Calculated properties

compound; symmetry; case; method; remark; result
sapphire (Al2O3); -; O interstitial (O_i), charge 0, atom: O with 4 Al at 1.84 to 2.05 Å, 3.2 Å from the defect; HSE06 ΔSCF on r2SCAN geometries; such values missed their lab check; O 1s core-level shift (CLS) referenced to the ideal bulk crystal -0.18 eV
trigonal Te; P3_121, #152; W at an interstitial site (W_i); r2SCAN+rVV10 with HSE06 band edges; "an unsure finite-size correction; a lower state may be missing; spin-orbit coupling matters here, and is left out; less sure for a partly filled d or f shell; a charge may not be stable; this method missed its lab check"; "(0/-) level relative to the valence band maximum 0.60 eV; (0/-) level's depth below the conduction band minimum 0.01 eV"
underdense amorphous InGaZnO4 of density 5.24 g/cm³; -; "Ga atom (bonded to 4 O; 3.37 Å from the defect) at an O vacancy holding one H (charge +1; as H on metal; the missing O was bonded to 2 In and 2 Zn; nearest metals In at 2.0 Å, Zn at 2.2 Å, In at 2.2 Å, Zn at 2.3 Å and Ga at 3.4 Å)"; r²SCAN; "such values missed their lab check; a learned potential made the glass"; "⁷¹Ga quadrupole coupling constant (C_Q) 23.6 MHz; quadrupole asymmetry parameter η 0.06"
gaseous SiHFI2; -; name: fluorodiiodosilane; ωB97M-V//ωB97X-D3(BJ); -; positive-ion energy change on relaxing from the neutral's geometry -0.44 eV
gas-phase dissociative electron attachment e⁻ + TeMe(SiH3) → TeMe⁻ + SiH3; -; -; r2SCAN-D4//ωB97X-D3(BJ); not checked against measurements; reaction threshold energy from thermochemistry at 0 K 0.86 eV
β-Si3N4(0001) surface with 6.0 NH2 groups and 6.0 NH groups per nm²; -; "etch step (*N)2(*NH)SiF + HF(g) → (*N)2SiF2···*NH2 (HF adding across the Si-N back bond (to *NH); biaxially strained by -2%), periodic slab with a lateral area of 1.44 nm²"; HSE06-D3(BJ)//r2SCAN+rVV10; "r2SCAN+rVV10 missed its lab check on barriers; a lower path may exist"; "barrier height ΔE‡ above the adsorbed pre-reaction complex 1.32 eV; transition-state energy relative to the separated reactants 0.86 eV; backward barrier 0.56 eV"
gaseous ReOF3⁺; -; doublet, cation of: trifluorooxorhenium; ωB97X-D3(BJ); -; "minimum stockholder (Hirshfeld) spin population at an individual F atom 0.04; maximum Hirshfeld spin population on a single F atom 0.11"
gas-phase dissociative ionization e⁻ + SiMe(vinyl) → Si(vinyl)⁺ + CH3 + 2 e⁻; -; -; CCSD(T)//ωB97X-D3(BJ); not checked against measurements; reaction threshold energy from thermochemistry at 0 K 9.95 eV
process RuF2Cl(g) + e⁻ → RuF2(g) + Cl⁺(g) + 2e⁻; -; -; PBE0-D3(BJ)//ωB97X-D3(BJ); not checked against measurements; reaction threshold energy from thermochemistry at 0 K 15.49 eV
gas-phase dissociative electron attachment e⁻ + GaH2(NMe2) → GaH2 + NMe2⁻; -; -; B2GP-PLYP-D3(BJ)//ωB97X-D3(BJ); not checked against measurements; reaction threshold energy from thermochemistry at 0 K 3.06 eV
antipolar Pbca phase of ZrO2 with 3.12% of the cations replaced by Al, another 3.12% by Ga and 1.56% of the O atoms removed for charge compensation; -; fully relaxed, single Zr30AlGaO63 SQS; r2SCAN+rVV10; -; "O effective coordination number 3.3; mean bond distance of O to its bonded neighbours 2.128 Å"
Pt; Fm-3m; Li on Pt's site at the top of the slip by 1/6[11-2] on (111); r²SCAN; not checked against measurements; "segregation energy at the site closest to the fault plane (negative = bound) 0.073 eV; E_seg at the most stable site near the fault, negative for binding -0.044 eV; Δγ per 1% of sites (dilute random solution estimate) -4.1 mJ/m²"
reactant adduct of the vapor-phase abstraction step AlH(CH3)2 + OH → AlH(CH2)(CH3) + H2O; -; doublet state; ωB97M-V//ωB97X-D3(BJ); not checked against measurements; H_rel (298 K, separated reactants as zero) -218.3 kJ mol⁻¹
gas-phase reaction In(OtBu) → In(OH) + Me2C=CH2; -; -; PBE0-D3(BJ); -; "modulus of the imaginary harmonic frequency of the transition structure 1823 1/cm; d_TS(C-H), breaking bond 1.459 Å; d_TS(O-C), breaking bond 1.799 Å; forming O-H bond length in the transition state 1.189 Å"
gaseous MoMeF⁻; -; sextet, anion of: fluoro(methyl)molybdenum; ωB97M-V//ωB97X-D3(BJ); a ground state's spin is unsure; electronic spin-state splitting E_quartet − E_sextet 0.09 eV
single In atom on suspended single-layer 1T-HfSe2 with one V_Se in the top face; -; relaxed adsorption geometry, approach from above, periodic sheet of 47 atoms; HSE06+rVV10 on r2SCAN+rVV10 geometries; the spin state depends on the k-mesh; "highest occupied molecular orbital (HOMO) energy with respect to the vacuum on the atom's side of the sheet -4.89 eV; E_LUMO vs. vacuum level on the side with the atom -4.64 eV"